Calculated properties

bare a-InGaZnO$_4$, surface Zn atom (bonded to 3 O, and to Cl of the adsorbate; 1.7 Å below the adsorbate-free surface's top heavy atom) beside reacted Si2Cl6 (split into Cl5Si2 (on O and Zn) and Cl (on Ga)), adsorbed at an areal density of 0.86/nm² / r2SCAN on r2SCAN+rVV10 geometries (remark: one small patch, and a learned potential made the glass; other products may be lower) / Bader charge of Zn (ground state): 1.28 e / Bader charge of Zn (with the core hole, counting its charge): 1.87 e
hydroxylated wurtzite ZnO(0001) surface with 5.6 OH per nm² in bridge sites, surface Zn atom (bonded to 4 O; 1.3 Å below the adsorbate-free surface's top heavy atom) beside the adsorbed product of the step OH* + CF3COOH → O2CCF3* + H2O, adsorbed at an areal density of 0.92/nm² / r2SCAN on r2SCAN+rVV10 geometries (remark: the slab has an unscreened polarization field; the product may have lower forms) / Bader charge of Zn (ground state): 1.29 e / Bader charge of Zn (with the core hole, counting its charge): 1.86 e